DFT results

m-ZrO2, osmium incorporated on the zirconium sublattice, charge -3, spin 1/2, about C1 symmetry, nucleus: Zr with 7 O at 2.05 to 2.36 Å, 3.65 Å from the atom with the most spin by r²SCAN on HSE06 geometries (remark: this charge is never the stable one) => Voronoi atomic spin population ρ 0.005 electrons
wurtzite-type Zn0.67Mg0.33O with strontium substituted on 4.17% of the cation sites, stress-free, single Zn30Mg16Sr2O48 special quasirandom structure, collective polarization reversal through the hexagonal-BN-like intermediate by DFT-PBEsol (remark: the same calculation in r2SCAN+rVV10 missed its lab check; real films switch at far lower fields) => forward intrinsic coercive field (maximum-slope estimate from the switching path) 12.0 MV/cm, backward intrinsic coercive field (maximum-slope estimate from the switching path) 12.7 MV/cm
chlorinated rutile TiO2(110), with 2.6 terminal Cl and 2.6 bridging Cl per nm², surface Ti atom (bonded to 5 O, and to S of the adsorbate; 2.6 Å below the adsorbate-free surface's top heavy atom) beside intact adsorbed EtSH, coverage 0.87 per nm² by r²SCAN ΔSCF on r²SCAN+rVV10 geometries (remark: its lab check passed, but had no case like this; its calibration, in a metal, may not carry over; less sure, as electrons probably drifted into a level that the hole pulls down; less sure for a transition metal in a compound) => E_B(Ti 2p3/2) (adsorbate-free surface E_vac = 0, calibrated to one experimental line) 464.22 eV
4H-SiC, scandium incorporated on the silicon sublattice neighboring the oxygen interstitial, 4H polytype, charge 0, spin 1/2, on the quasi-cubic site of Si, about Cs symmetry, nucleus: C with 3 Si at 1.82 to 1.84 Å and 1 Sc at 2.11 Å, 3.18 Å from the atom with the most spin by DFT-HSE06 => ¹³C Fermi contact term a 5.08 MHz, dipolar ¹³C hyperfine coupling constant T (A∥ = a_iso + 2T) 3.47 MHz, Voronoi atomic spin population ρ 0.029 electrons, PAW-sphere s spin population of the atom 0.001 electrons, integrated p spin density inside the atomic PAW sphere 0.015 electrons
cubic ZnS (F-43m) with Al on 6.25% of the Zn sites (1.6×10²¹ cm⁻³), periodic array of neutral dopants, at the undoped r2SCAN lattice, no spin-orbit coupling by LAK on r²SCAN geometries (remark: not checked against measurements; the sampled k-points may miss some valleys) => E_F relative to the CB edge (undoped host, equal number of excess electrons, jellium countercharge) 1.075 eV
amorphous HfO2 on amorphous Al2O3, O atom (bonded to 3 Al at 1.77 to 1.83 Å; 2.3 Å from the defect's centre; 3.7 Å into the amorphous Al2O3 from the interface) at an O vacancy (charge 0; 3.1 Å into the amorphous Al2O3 from the interface) in a stack by PBEsol ΔSCF on HSE06 geometries (remark: atoms' shifts narrowly missed their lab check; one small model of the interface) => O 1s binding energy shift relative to the average inside the defect-free amorphous Al2O3 0.14 eV, ΔE_init(O 1s) relative to the mean binding energy inside defect-free a-Al2O3 0.08 eV, final-state contribution to the O 1s core-level shift relative to the mean line inside defect-free amorphous Al2O3 0.06 eV
interstitial O near the interface of amorphous Al2O3 on amorphous SiO2, 2.0 Å into the amorphous Al2O3 from interface 1, bonded to 3 Al at charge +2, bonded to 4 Al at charge -2 by DFT-HSE06 (remark: one site in one model; includes a wider rearrangement of the stack; the defect moves or rebonds away from this site; not converged with the cell's size; an unsure charge correction; this method missed its lab check) => +1/-2 CTL referenced to the VBM of amorphous Al2O3 1.24 eV, energy from the +1/-2 transition level up to the amorphous Al2O3 CBM 4.20 eV, +1/-2 CTL referenced to the VBM of amorphous SiO2 1.76 eV, energy from the +1/-2 transition level up to the amorphous SiO2 CBM 5.71 eV
CH2C(CH2)NH2* → CH2C(CH2)NH* + H* on the Al-terminated NiAl(100) surface by rev-vdW-DF2 (remark: not checked against measurements) => reaction energy with each species adsorbed separately -1.07 eV
bare Mo(110), surface Mo atom (bonded to 10 Mo, and to B of the adsorbate; level with the adsorbate-free surface's top heavy atom) beside the adsorbed product of the step B2H6 → H* + B2H5* (B2H6 dissociates at its B-H bond), coverage 0.89 per nm² by PBEsol ΔSCF on r²SCAN+rVV10 geometries (remark: its lab check passed, but had no case like this; the product may have lower forms) => BE(Mo 3d5/2) relative to the Fermi edge with single-line experimental calibration 227.65 eV, binding energy offset of the molybdenum 3d5/2 photoemission peak from the substrate's own peak -0.25 eV
amorphous In-Ga-Zn oxide (In:Ga:Zn = 10:1:1), hydroxyl's O at interstitial H (charge -1; with two electrons trapped on metals) by HSE06 on r²SCAN geometries (remark: such values missed their lab check; a learned potential made the glass; most sites may ionize in a larger cell; some sites aren't minima in HSE06; most sites include a lasting rearrangement of the glass; most sites are probably less stable than at charge +1) => average absolute ¹⁷O quadrupole coupling constant C_Q for 30 sites 5.59 MHz, minimum magnitude of the ¹⁷O quadrupolar coupling constant C_Q over 30 sites 3.92 MHz, ¹⁷O NMR quadrupolar coupling magnitude abs(C_Q), highest of 30 sites 7.07 MHz, ¹⁷O C_Q magnitude std. dev. (1σ, 30 sites) 0.84 MHz, size of the quadrupole coupling C_Q of ¹⁷O, mean over the 7 sites where it's bonded to 2 In 5.76 MHz, mean abs(C_Q) of ¹⁷O bonded to 2 In and 1 Ga (3 sites) 5.62 MHz
centrosymmetric orthorhombic (Pbcn) Hf0.5Zr0.5O2 with Ca dopants on 3.12% and Ta dopants on 6.25% of the metal sites, 0 GPa, Zr15Hf14Ta2CaO64 quasirandom supercell, single configuration by DFT-PBEsol (remark: not checked against measurements) => energy difference from the polar Pca2_1 phase, E − E(Pca2_1) 79.5 meV per formula unit
*CH2C(O)CHC(CH)O → *CHC(O)CHC(CH)O + *H over Ir(100) by optB88-vdW//rev-vdW-DF2 (remark: not checked against measurements) => reaction energy with each species adsorbed separately -0.04 eV
pristine TiN (100) facet, N atom (in C9H17N2Zr; bonded to 2 C and Zr, and to Ti of the surface; one of 2 alike) of the adsorbed product of the step ZrCp(NMe2)3 → Zr(C5H5)(NMe2)2* + NMe2*, coverage = 0.86/nm2 by PBEsol ΔSCF on r²SCAN+rVV10 geometries (remark: its lab check passed, but had no case like this; the program warned about the relaxation's electronic state; the product may have lower forms) => BE(N 1s) relative to the Fermi edge with single-line experimental calibration 399.07 eV, binding energy offset of the nitrogen 1s photoemission peak from the substrate's own peak 1.63 eV
stepped W(110) surface with a single Hf adatom at a close-packed step by RPBE (remark: the same calculation in r2SCAN+rVV10 missed its lab check on metal adatoms) => adatom adsorption energy at the lower step edge, referenced to the isolated atom (negative if bound) -6.675 eV
Al on Si's site near the interface of SiO2 on the polar faces of Al0.25Ga0.75N, 5.7 Å into the amorphous SiO2 from interface 2, the N face, (000-1), of Al0.25Ga0.75N against SiO2, at a site bonded to 4 O by DFT-HSE06 (remark: one site in one model; includes a wider rearrangement of the stack; involves a charge at which the stack's own anions bond to each other; not converged with the cell's size; this method missed its lab check; includes rebonding) => configuration coordinate displacement ΔQ for the +2/0 transition 19.0 amu^½ Å
a-InZnO (In:Zn = 1:2), O atom (bonded to 2 In and 2 Zn; 3.76 Å from the defect) at interstitial H (charge +1; as a hydroxyl; nearest metals Zn at 2.4 Å, Zn at 2.4 Å, Zn at 2.5 Å, Zn at 2.6 Å and In at 2.6 Å) by HSE06 on r²SCAN geometries (remark: such values missed their lab check; a learned potential made the glass) => ¹⁷O C_Q 2.75 MHz
perovskite BaTiO3 with 6 La for Ba and 6 Al for Ti in 8 formula units, one quasi-random cell, stress-free by HSE06 on r²SCAN+rVV10 geometries (remark: not checked against measurements) => ΔE vs. 0.25 BaTiO3 (perovskite) + 0.75 LaAlO3 (perovskite) 115.5 meV per formula unit
P-4m2 phase of GaAlAs2 in which silicon substitutes for 6.25% of the arsenic atoms (1.4×10²¹ dopants per cm³), long-range-ordered alloy, regularly spaced neutral dopants, constrained to the pristine r2SCAN cell, no SO coupling by LAK on r²SCAN geometries (remark: the same calculation in HSE06 missed its lab check) => calculated shift in band-gap energy when the undoped host is given as many holes, balanced by a uniform negative background charge 0.018 eV, optical bandgap increase of the undoped host with as many holes in a homogeneous neutralizing background 0.340 eV, optical mass of the pristine host at the same hole density with compensating jellium 0.529 m₀, unscreened plasma energy of the pristine host with as many holes and a uniform compensating background charge 1.89 eV
parallel-stacked MoSi2N4 bilayer at the 50% point between AbBcBbA BcCaCcB and AbBcBbA CaAbAaC, biaxial strain ε = -4%, site order: bottom to top, uppercase = anion by DFT (LDA) (remark: not checked against measurements) => energy relative to AbBcBbA BcCaCcB stacking 6.50 meV per unit cell, interlayer gap Δz between the interfacial atomic planes 3.094 Å
diamond cubic Si in Fd-3m, platinum at a substitutional site neighboring the fluorine interstitial, μ_tot(q = 0) = 1 μB, μ_tot(q = -1) = 0 μB, q = -1 in a metastable atomic configuration by DFT-HSE06 (remark: from an extrapolated curve; such barriers missed their lab check, and real ones can be far lower) => height of the crossing point above the initial-state minimum in the configuration coordinate diagram, electron capture at q = 0 0.00 eV, classical activation energy for hole capture at charge -1, from the CC diagram 1.18 eV
otherwise H-covered InN(000-1), reaction C2H5* + H* → C2H6(g) (recombinative desorption) at two neighbouring top atoms (N-C2H5 and N-H), H on three top atoms in four, 1.30 nm² cell by HSE06-D3(BJ)//r²SCAN+rVV10 (remark: not checked against measurements) => E_rxn to fully separated products 4.09 eV
beta-PbF2 (111), reaction Pb(NH3)2* + 2 F* → Pb vacancy + PbF2(NH3)2(g) at a top Pb atom (originally bonded to 7 F), surface unit cell of 1.35 nm² by rev-vdW-DF2//r²SCAN+rVV10 (remark: not checked against measurements; a state may be metastable; the vacancy's form may be peculiar to r2SCAN+rVV10) => energy to desorb the etch product 2.66 eV
formation of Pt(CH2)(CH3)(CO)2 and CH4 from Pt(CH3)2(CO)2 and CH3 via gas-phase abstraction by transition-state theory with Eckart tunneling on r²SCAN-D4//ωB97X-D3(BJ) (remark: not checked against measurements) => log₁₀[k_∞(100 °C)/(cm³ molec⁻¹ s⁻¹)] -16.6, log₁₀[k_∞(200 °C)/(cm³ molec⁻¹ s⁻¹)] -16.0, log₁₀[k_∞(300 °C)/(cm³ molec⁻¹ s⁻¹)] -15.5, log₁₀[k_∞(400 °C)/(cm³ molec⁻¹ s⁻¹)] -15.1
additional C atom in a-Ta50Si20N30, in one cell, at the highest saddle of the easiest endless path, with nearby atoms Si 1.89, Si 1.90, Ta 2.12, Ta 2.17, Ta 2.34 Å away, without zero-point energy by RPBE on rescaled r²SCAN geometries (remark: not checked against measurements; a most stable site has a host atom moved to another place, and a lower one may have been missed; for H in metallic glasses such barriers are mostly above the measured ones; a learned potential made the glass) => diffusion barrier 2.27 eV
NbC in Fm-3m, lithium diffusing by the vacancy mechanism, occupying the Nb lattice site, associated with a missing Nb atom by optB86b-vdW on r²SCAN geometries (remark: the same calculation in r2SCAN missed its lab check; may not be converged with the cell's size) => E_a for diffusion at constant c_v 4.69 eV
MoP in P-6m2, manganese diffusing by the vacancy mechanism, occupying the Mo lattice site, associated with a missing Mo atom by optB86b-vdW on r²SCAN geometries (remark: not checked against measurements; activation energies built on it missed their lab check) => in-plane migration barrier, (001) plane 3.72 eV, upper limit on the migration energy for diffusion in all three dimensions 5.22 eV, highest transition-state energy among the impurity hops, referenced to the ground-state impurity–vacancy complex 1.80 eV
(0001) face of beta-Si3N4 carrying 6.0 NH2 sites and 6.0 NH sites per nm², band of the bend of NH bonded to two B and Si (mixed with the bend of NH bonded to two Si; the lower in wavenumber of 2 such; one mode per cell) at the reacting site after the step N-H* + B2H6 → N-B2H5* + H2, 1.5 nm² supercell by DFT-PBEsol (remark: such values missed their lab check in r2SCAN+rVV10; the product may have lower forms) => harm. freq. 1164 cm-1
alpha-Al2O3 in R-3c, silicon incorporated on the aluminum sublattice neighboring interstitial oxygen, charge 0, spin 1/2, about C1 symmetry, nucleus: Al with 7 O at 1.87 to 2.15 Å, 1.87 Å from the atom with the most spin by DFT-HSE06 (remark: this charge is never the stable one; the isotropic part lacks core polarization) => smallest-magnitude principal component of A(²⁷Al) -29.4 MHz, intermediate-magnitude principal value of the ²⁷Al hyperfine tensor -31.1 MHz, largest-magnitude principal value of the ²⁷Al hyperfine tensor -32.8 MHz
gaseous RuOCl2(CO)2 by r²SCAN-D4//ωB97X-D3(BJ) (remark: spin-contaminated; a ground state's spin is unsure) => singlet–triplet energy difference (triplet minus singlet) 0.9 kJ/mol
O vacancy complexed with added nitrogen near the interface of an Al2O3 film with its Ge(001) substrate, 0.4 Å from the upper (001) face of Ge, interface 1, into amorphous Al2O3 by DFT-HSE06 (remark: one site in one model; this method missed its lab check) => thermodynamic transition level ε(0/-1) relative to the Ge valence band maximum 0.16 eV
the aqueous cleavage of the Si-O bond of SiF3-OAl(OH)3⁻ (a cluster model of a silicate of Al) by acid hydrolysis with H3O⁺, 3 further explicit waters, etchant at 1 mol/L, associative path by ωB97M-V/SMD//B3LYP-D4 (remark: this method missed its lab check; the metal has fewer neighbors than in many solids, so may react far more easily than its film; the metal may hold too few waters; forms with a further bridge, which can be much lower, were left out) => ΔG‡ component at 25 °C from the electronic energy in vacuum 64.1 kJ/mol, contribution of implicit solvation to the free energy of activation at 25 °C -21.2 kJ/mol, zero-point correction to the Gibbs free energy barrier at 25 °C -4.1 kJ/mol, thermal contribution to the activation enthalpy (excluding zero-point energy) at 25 °C -2.8 kJ/mol, entropic contribution (−TΔS‡) to the Gibbs free energy of activation at 25 °C 7.4 kJ/mol
In2O3(111) (bixbyite, hydroxylated, bridging OH: 3.4 nm⁻²), C atom (in C5H5Mg; bonded to H, 2 C and Mg; one of 5 alike) of the adsorbed product of the step O-H* + MgCp2 → O-Mg(C5H5)* + CpH, coverage = 0.56/nm2 by r²SCAN ΔSCF on r²SCAN+rVV10 geometries (remark: not checked against measurements; the product may have lower forms) => C 1s core-level shift with respect to C bound to H, 2 C and Mg in gas-phase magnesocene -1.45 eV, initial-state C 1s CLS vs. C bonded to H, 2 C and Mg in gas-phase MgCp2 -0.69 eV, CLS_FS of C 1s with respect to C bonded to H, 2 C and Mg in gaseous MgCp2 -0.76 eV